First-principles data

crystal, space group, case, functional, result
Mg4As2O, "Pnma, No. 62", (011) slab, r²SCAN+rVV10, γ_surf 0.90 J m⁻²
Pd5Pb3, "Pmmn, No. 59", -, r2SCAN, average volume per atom 19.0 Å³/atom
ordered Sr0.5Ca1.5NF, "R-3m, No. 166", (10-116) slab, "DD-RSH-CAM, as a correction to r²SCAN", depth of the DD-RSH-CAM conduction band minimum below the vacuum level 0.00 eV; DD-RSH-CAM ionization potential of the most stable surface 3.75 eV
SnGe6, R-3, (21-31) surface, r²SCAN+rVV10, γ_surf 1.16 J m⁻²
Pt8Al, I4/mmm, -, r2SCAN, enthalpy of formation -0.34 eV/atom
ZnAlSbTe, "Cc, No. 9", -, DD-r²SCANH with spin-orbit coupling, "smallest vertical gap relative to the band gap Eg, both from DD-r2SCANH 0.07 eV"
NaH2PO4, P21/c, -, r2SCAN, bulk modulus 36 GPa
calcium gadolinium aluminum oxide, "Cmcm, No. 63", -, r2SCAN, enthalpy of formation -3.46 eV/atom